Simulation summary

r²SCAN run on a-InGaZnO4, In atom (neighbours O at 2.07, 2.07, 2.10, 2.12 and 2.48 Å; nearest metal In at 2.98 Å; 2.34 Å from the defect) at interstitial H (charge +1; as a hydroxyl; nearest metals In at 2.3 Å, Ga at 2.4 Å, In at 2.5 Å, Ga at 2.6 Å and Ga at 2.9 Å) (remark: not checked against measurements; a learned potential made the glass; without the cell's charged background, about 0.2 eV higher per unit of positive charge; with the core hole its sign may differ) finished: In 1s binding energy shift without final-state effects, relative to the In average in the defect-free film = 0.27 eV, initial-state indium 1s core-electron binding energy minus that of the same atom without the defect = 0.50 eV
r²SCAN run on a-In–Ga–Zn–O with cation ratio In:Ga:Zn = 4:2:3, In atom (bonded to 5 O; 3.22 Å from the defect) at interstitial H (charge -1; as H on metal; nearest metals In at 1.9 Å, In at 1.9 Å, Ga at 2.8 Å, Ga at 2.9 Å and In at 3.2 Å) (remark: not checked against measurements; a learned potential made the glass; usually not the lowest form at this charge; without the cell's charged background, about 0.2 eV higher per unit of positive charge; with the core hole its sign may differ) finished: In 1s binding energy shift without final-state effects, relative to the In average in the defect-free film = -0.27 eV, initial-state indium 1s core-electron binding energy minus that of the same atom without the defect = -0.08 eV